Calculated properties

Within HSE06 on r²SCAN geometries, P63mc AlN containing 1.3×10²¹ cm⁻³ of As_N substitutional defects (2.78% of N sites) (periodically repeated neutral dopants, lattice constants fixed at the undoped r2SCAN values, no SOC) (remark: not checked against measurements; the valence band edge is ill-defined) is found to have a computed band centre of the second-lowest impurity band in the band gap above the VBM of 1.03 eV, a computed bottom of the second-lowest impurity band in the gap above the valence band edge of 0.89 eV, a computed maximum energy of the second-lowest defect band in the gap above the VBM of 1.20 eV, a filling fraction of the second-lowest in-gap impurity band of 100 %, an on-site As contribution to the second-lowest impurity band in the forbidden gap of 38 % and an As-neighbor share of the second-lowest in-gap impurity band of 14 %.